Calculated properties

Compound & Symmetry & Case & Functional & Remark & Result \\
\hline
hexagonal NaGeP & P6_3mc, hexagonal & - & DFT (PBEsol) & - & volume 21.4 Å³ per atom \\
orthorhombic TaNb2 & Cmmm, orthorhombic & - & DFT (PBEsol) & - & density of states within about 0.2 eV of the Fermi level 1.442 states/eV per atom; shear modulus (Hill average) 46.59 GPa; Young's modulus (Hill average) 129.3 GPa; Poisson's ratio (Hill average) 0.387; longitudinal speed of sound in a polycrystal 4.680 km/s; transverse speed of sound in a polycrystal 2.008 km/s \\
monoclinic ZnPt5 & C2/m, monoclinic & - & r2SCAN meta-GGA & - & volume 15.0 Å³ per atom \\
tetragonal PbCdSe2 & P-4m2, tetragonal & - & DFT (PBEsol) & - & formation energy -0.39 eV per atom \\
orthorhombic V5Ru & Cmmm, orthorhombic & -1.5% biaxial strain in the (100) plane & HSE06 hybrid DFT & - & volume 12.8 Å³ per atom \\
tetragonal BaRh2GeAs & I4mm, tetragonal & - & vdW-DF2 & - & volume 23.9 Å³ per atom \\
rhombohedral InAl4P3N2 & R3m, rhombohedral & - & PET-OMAD-S (machine-learned potential) & without LO-TO splitting & highest zone-center phonon 649 cm⁻¹ \\
YScP & I4/mmm & - & MACE-MPA-0 (machine-learned potential) & - & volume 20.7 Å³ per atom \\
cubic Cs2NaAlF6 & Fm-3m & +2% biaxial strain in the (001) plane & HSE06 hybrid DFT & - & lowest optical phonon at the zone centre (negative if imaginary) 77.18 cm⁻¹ \\
LaPdP & I41md & - & HSE06 hybrid DFT & - & elastic constant C33 201.9 GPa; elastic constant C44 36.74 GPa; Poisson's ratio (Hill average) 0.322; longitudinal speed of sound in a polycrystal 4.848 km/s; transverse speed of sound in a polycrystal 2.487 km/s; elastic Debye temperature 300.0 K \\
ThCr2Si2-type SrCo2Si2 & - & +1% biaxial strain in the (001) plane, other dimensions held & SOGGA & - & density of states within about 0.2 eV of the Fermi level 0.526 states/eV per atom; energy relative to the unstrained cell 2.792 meV/atom; mean in-plane stress, positive in tension 2.752 GPa \\
BeCd2ZnTe4 & R3m & +3% biaxial strain in the (0001) plane & HSE06 hybrid DFT & - & lattice constant a 4.523 Å; lattice constant c 42.85 Å; density 5.313 g/cm³; mean distance to the nearest neighbour 2.648 Å; shortest distance from Be to its first shell of neighbours 2.414 Å; longest distance from Be to its first shell of neighbours 2.695 Å \\
cubic HfFe5 & F-43m, cubic & at 5 GPa & r2SCAN meta-GGA & - & lowest optical phonon at the zone centre (negative if imaginary) 170.7 cm⁻¹ \\
orthorhombic Al3P2As & Imm2, orthorhombic & +1.6% biaxial strain in the (001) plane, other dimensions held & DFT-LDA & - & energy relative to the unstrained cell 5.915 meV/atom; mean in-plane stress, positive in tension 2.843 GPa \\
rhombohedral Mg3ZnSi2S8 & R-3m, rhombohedral & - & HSE06 hybrid DFT & - & calculated band gap 1.91 eV \\
trigonal Ta2W3Ru4 & P-3m1, trigonal & - & DFT (PBEsol) & - & bulk modulus 268 GPa \\